* GeAsSe (Pnna), interstitial Si (Siᵢ): r²SCAN+rVV10 (remark: the guest may have taken a host atom's site) distance from the Si atom to its nearest neighbour, Ge (charge 0) 2.36 Å